PBE0 predicts that Ga3In4P3As4 (R3m) (-1.5% uniaxial strain along [0001]) has a calculated direct gap E_g,dir of 1.379 eV, a strain energy E_s of 2.212 meV/atom and a σ (uniaxial, tension positive) of -1.897 GPa.
DFT (r2SCAN) gives ordered Hf0.5Zr1.5Pd (P4mm) (at 8 GPa) (remark: without LO-TO splitting) a highest-frequency Γ mode without LO–TO splitting of 243 1/cm.
SCAN gives NiRh2Hf (P4/mmm) an electronic DOS in a window of about ±0.2 eV centered on the Fermi energy of 0.893 states/eV per atom and a mean carrier speed at the Fermi energy of 3.438 10⁵ m/s.
DFT (PBEsol) gives Cd4Co (I4/m) a V/N of 18.1 A^3/atom.
LAK predicts that AlNiCaSi2 (I-4m2) has an E_f of -0.44 eV/atom.
DFT (r2SCAN) predicts that Pd8MoCr (P4/m) (remark: not the ground state) has a net magnetic moment μ of 0.31 μB/atom.
DFT (PBEsol) gives PbGeTe4 (I422) (+1% biaxial strain in the (001) plane) a V/N of 29.9 A^3/atom.
r2SCAN+rVV10 predicts that ScReNi4 (F-43m) has a V/N of 12.5 A^3/atom.